Simulation summary

Compound; Symmetry; System; Theory; Remark; Result
zircon-type HfSiO4; -; vanadium-on-Hf substitution, charge -1, spin 1, about Cs symmetry, nucleus: V with 7 O at 2.01 to 2.28 Å, part of the defect and with the most spin; DD-PBE0 on HSE06 geometries; "transition-metal guests' couplings missed their lab check; the orbital term is left out, and may be large"; "Fermi contact contribution to the ⁵¹V hyperfine coupling -154 MHz; dipolar ⁵¹V hyperfine coupling T (A∥ = a_iso + 2T) 35.3 MHz"
clean Si(100)-p(2×2) (buckled dimers) + 13.5 F/nm²; -; one impact of a neutral 25 eV Cl atom, normal incidence at 0 K, aimed 0.1 Å off the highest Si, the path missing an F 0.8 Å above the top by 1.30 Å and a second F 0.6 Å above the top by 1.50 Å; r²SCAN molecular dynamics; one trajectory, not a mean; "largest depth attained by Cl along the inward normal from the uppermost host atom (negative above it) -1.09 Å; distance of closest approach between the projectile and any F atom 1.70 Å; distance of closest approach between the projectile and any Si atom 1.50 Å; maximum recoil energy of any Si target atom 9.75 eV; maximum recoil energy of any F target atom 3.93 eV"
bare Ta(110); -; "reaction NMe2* → MeN=CH2* + H* (ligand's decomposition on a metal; following HNMe2 → NMe2* + H), 1.23 nm² cell"; r²SCAN+rVV10; "not checked against measurements; other bonds change too; the starting surface has a lower form"; reaction energy ΔE -3.02 eV
a-InGaZnO4 (6.9 OH/nm²); -; band of the O-H stretch of weakly hydrogen-bonded OH bonded to Ga (one mode per cell) at the reacting site before the step O-H* + SiMe3(NMe2) → O-SiMe3* + HNMe2, cell area 1.2 nm²; GGA-PBEsol; "such values missed their lab check in r2SCAN+rVV10; one small patch, and a learned potential made the glass"; harmonic vibrational wavenumber ν̃ 3478 cm^-1
polar orthorhombic (Pca21) ZrO2 with Nd on 6.25% of the cation sites and compensating vacancies on 1.56% of the O sites; -; ε_biax = -2%, (001) film, one Zr30Nd2O63 SQS, monodomain, axes: 1 long, 3 along P (P = 0 in fluorite); r²SCAN+rVV10; not checked against measurements; "elastic constant C11 405 GPa; elastic constant C22 355 GPa; elastic constant C33 383 GPa; elastic constant C23 135 GPa; elastic constant C13 132 GPa; elastic constant C12 178 GPa"
reaction Rh(Me-amd)(CO)2* → Rh(Me-amd)(CO)* + CO* on Rh(111) precovered with 5.7 NH per nm²; -; 1.57 nm² cell, Me-amd: N,N'-dimethylacetamidinate; harmonic transition-state theory on r²SCAN+rVV10//rev-vdW-DF2; "the same calculation in rev-vdW-DF2 missed its lab check on clean surfaces' barriers; the slab's lower magnetic state isn't used; may be too fast, as any rise to the separated fragments isn't counted"; "base-10 logarithm of the forward reaction rate constant in s⁻¹ at 200 °C 10.2; base-10 logarithm of the forward reaction rate constant in s⁻¹ at 300 °C 10.7; base-10 logarithm of the forward reaction rate constant in s⁻¹ at 400 °C 11.0; log10(reaction probability per collision from the gas) at 300 °C, site blocking by the layer ignored 0.0"
two MoSSe layers sliding from AbA BcB to AbA CaC stacking, the top one Se-Mo-S and the bottom one S-Mo-Se from below; -; compressed along the stacking direction at 4 GPa, stacking written bottom first, anions in caps; LDA; not checked against measurements; "Frenkel-Kontorova shear soliton energy 1.598 eV/nm; formation energy of a tensile domain wall within the FK model 2.555 eV/nm; FK-model width of a tensile domain boundary 3.71 nm"
F2 adsorbed on bare Pd(111); -; coverage 0.95 per nm², reacted: split into 2 × F (on Pd), 1 F-F bond opened; r²SCAN+rVV10; -; "net Bader charge of the original adsorbate species -1.27 e; Δφ upon adsorption 0.44 eV"
diamond-cubic Ge; Fd-3m; P-vacancy complex, at the measured lattice, charge 0, spin 1/2, about Cs symmetry, nucleus: Ge with 4 Ge at 2.45 to 2.46 Å, 4.16 Å from the atom with the most spin; PBEsol on HSE06 geometries; "probably depends on the cell's size; sensitive to the k-mesh; rough, as it's sensitive to the k-mesh; the isotropic part lacks core polarization"; "⁷³Ge isotropic HF parameter a -5.18 MHz; b(⁷³Ge) (hyperfine tensor with A∥ = a + 2b) -1.73 MHz"
amorphous In-Ga oxide (In:Ga = 3:1); -; O atom (neighbours In at 2.14 Å (which has 5 O), In at 2.19 Å (6 O), In at 2.28 Å (6 O)), defect-free, quenched sample 6, 1 eV broadening, energy scale calibrated to ZnO's measured peak; r²SCAN with half a core hole; "not checked against measurements; a learned potential made the glass"; "maximum cross-section σ_max of the 1st of 2 O K-edge absorption peaks 1.21 Mb; O K-edge absorption cross section at the 2nd of 2 peaks 1.36 Mb"
4H-SiC; P63mc; vanadium (V, which isn't a vacancy) on Si's site next to a vacancy of C, 4H polytype, charge -2, spin 1/2, on the hexagonal site of C and the quasi-cubic site of Si, about Cs symmetry, nucleus: C with 4 Si at 1.88 to 1.91 Å, 2.85 Å from the atom with the most spin; HSE; -; "A(¹³C) principal value (smallest in magnitude) -12.1 MHz; middle principal component of the carbon-13 HFC tensor (ordered by magnitude) -12.4 MHz; principal ¹³C hyperfine coupling constant of largest magnitude -14.6 MHz; core-polarization contribution to the ¹³C isotropic hyperfine coupling constant 0.94 MHz"
NiAl; Pm-3m; Bi-on-Al substitution, chemical potentials bounded by the elemental phases or spontaneous vacancy formation, competing compounds not considered; RPBE on r²SCAN geometries; not checked against measurements; "Bi impurity formation energy in the Ni-rich limit, referenced to bulk Bi 2.15 eV; Bi impurity formation energy in the Al-rich limit, referenced to bulk Bi 3.19 eV"
B1 MgO; -; Hf-on-Mg substitution, charge +1, spin 1/2, about D4h symmetry, nucleus: Hf with 6 O at 2.08 to 2.17 Å, part of the defect and with the most spin; PBEsol on HSE06 geometries; "hardly checked against measurements for such a metal; not a gapped ground state in this method; the orbital term is left out, and may be large; the isotropic part lacks core polarization"; "isotropic component of the ¹⁷⁷Hf hyperfine tensor -13.3 MHz; ¹⁷⁷Hf dipolar HFC A_dip (A∥ = A_iso + 2A_dip) -13.9 MHz"
zircon-type ZrSiO4; -; complex formed by an O vacancy and a F-on-O substitution, q = +3; r²SCAN; such values missed their lab check; "initial-state O 1s ΔBE referenced to the defect-free host (1 atom, distance to defect center 3.3 Å, algebraic minimum over 2 nonequivalent sites at that distance) 0.83 eV; initial-state ΔE_B(O 1s) w.r.t. perfect crystal (one atom at r = 3.3 Å from defect center, higher-valued of 2 site types at this r) 0.98 eV; O 1s binding energy shift relative to defect-free bulk in the initial-state approximation (single atom 3.5 Å from the defect centre) 0.86 eV; initial-state Si 2p core-level shift (CLS) in binding energy vs. pristine bulk, mean over 2 atoms 3.6 Å from the defect centre 1.29 eV; O 1s binding energy shift relative to defect-free bulk in the initial-state approximation (single atom 3.9 Å from the defect centre) 0.96 eV; O 1s binding energy shift relative to defect-free bulk in the initial-state approximation (single atom 4.0 Å from the defect centre) 0.55 eV"
rhombohedral LaAlO3; -; complex formed by a N-on-O substitution and a N-on-O substitution, charge +3, C1 symmetry, local vibrational mode: the only one, mainly a stretch of N-N; HSE06 at r²SCAN's lattice; its lab check passed, but had no case like this; ω_harm 1992 cm^-1
non-crystalline In-Ga oxide of metal composition In:Ga = 1:2; -; "Ga atom (bonded to 5 O; 3.46 Å from the defect) at an O vacancy holding two H (charge +2; as one H on metal and a hydroxyl; the missing O was bonded to 2 In and 1 Ga; nearest metals Ga at 1.9 Å, In at 2.3 Å, In at 2.4 Å, In at 3.4 Å and Ga at 3.5 Å)"; LAK on r²SCAN geometries; "such values missed their lab check; a learned potential made the glass; includes a lasting rearrangement of the glass"; gallium-71 quadrupolar coupling C_Q 14.7 MHz